Calculated properties

LaTaN<sub>2</sub>O (No. 11); HSE; lattice constant a 5.863 angstrom; length of lattice vector b 3.916 angstrom; c-axis length 8.125 angstrom; crystallographic density D<sub>x</sub> 6.908 g/cm3; mean nearest-neighbour distance 2.024 angstrom; interaxial angle β in the conventional cell 110.3 deg